Computed values

WO3 [P-421m] (+1.5% (110) biaxial strain, out-of-plane dimension fixed) was studied in r²SCAN (remark: doubtful), where its harmonic mean of the directional hole effective masses equals 1.694 mₑ.